{"formula": "m-phase Hf0.5Zr0.5O2 (P21/c) with a titanium content of 6.25% of all cations", "case": "epitaxial constraint: polar phase (001), biaxial strain -2%, orientation of lowest energy for this phase, 1 SQS, Hf15Zr15Ti2O64", "xc": "r2SCAN+rVV10", "mean Born effective charge of Ti [e]": 5.18, "mean Born effective charge of Hf [e]": 5.22, "mean Born effective charge of Zr [e]": 5.29, "mean Born effective charge of O [e]": -2.63}
{"formula": "ZrO2 (Pca2₁) doped with Ti at 6.25% of the cation sublattice", "case": "(111) film, equibiaxial strain +2%, one SQS realization, cell contents Zr30Ti2O64", "xc": "r2SCAN+rVV10", "mean Born effective charge of Ti [e]": 5.34, "mean Born effective charge of Zr [e]": 5.40, "mean Born effective charge of O [e]": -2.70}